DFT results

BaMg3In9 (space group C2/m); r2SCAN; electrons per atom (filled shells, Ba 5p): 6.0; band centre from the Fermi level (filled shells, Ba 5p): -14.24 eV; electrons per atom (filled shells, In 5s): 1.4; band centre from the Fermi level (filled shells, In 5s): -5.06 eV; electrons per atom (filled shells, In 5p): 2.2; band centre from the Fermi level (filled shells, In 5p): -3.14 eV
CsDy₂Ag₃Te₅ (space group Cmcm, no. 63); r²SCAN+rVV10; electrons per atom (filled shells, Cs 5p): 6.0; band centre from the valence band top (filled shells, Cs 5p): -8.79 eV; electrons per atom (filled shells, Ag 4d): 9.9; band centre from the valence band top (filled shells, Ag 4d): -4.38 eV; electrons per atom (filled shells, Dy 5d): 1.9; electrons per atom (filled shells, Te 5s): 1.8
LaYCuSi₃ (space group Fmmm, no. 69); r2SCAN; electrons per atom (filled shells, Cu 3d): 9.7; band centre from the Fermi level (filled shells, Cu 3d): -3.81 eV; electrons per atom (filled shells, Si 3p): 3.0; band centre from the Fermi level (filled shells, Si 3p): -3.49 eV
Hf3NiAl2C (space group Fd-3m); r2SCAN; electrons per atom (filled shells, Hf 5d): 3.0; band centre from the Fermi level (filled shells, Hf 5d): -2.44 eV; electrons per atom (filled shells, Ni 3d): 8.8; band centre from the Fermi level (filled shells, Ni 3d): -2.12 eV; electrons per atom (filled shells, Al 3p): 2.5; band centre from the Fermi level (filled shells, Al 3p): -3.07 eV